Simulation summary

gaseous SiMe3(dmp), name: (3-dimethylaminopropyl)trimethylsilane / G0W0@ωB97X-D3(BJ)//ωB97X-D3(BJ) (remark: not checked against measurements) / EB of occupied level 17 (numbered from the HOMO, degenerate levels grouped): 20.2 eV / EB of occupied level 18 (numbered from the HOMO, degenerate levels grouped): 21.9 eV / EB of occupied level 19 (numbered from the HOMO, degenerate levels grouped): 21.9 eV / EB of occupied level 20 (numbered from the HOMO, degenerate levels grouped): 22.8 eV / EB of occupied level 21 (numbered from the HOMO, degenerate levels grouped): 22.9 eV / EB of occupied level 22 (numbered from the HOMO, degenerate levels grouped): 24.5 eV